DFT results

UPtSn (space group P-62m), (10-10) surface, 12.6 Å film; PET-OMat-S (machine-learned potential); surface energy per unit area: 1.0 J/m2
AgCa2 (space group P-62m), (10-10) face, 7.1-Å-thick slab; r2SCAN; work function Φ: 2.7 eV
Ta2HfC2 (space group Immm); rev-vdW-DF2; electronic DOS in a window of about ±0.4 eV centered on the Fermi energy: 0.317 states/eV per atom
Al4P2AsSb (space group P3m1), (11-20) face, 6.0-Å-thick slab; HSE06; electron affinity χ: 4.3 eV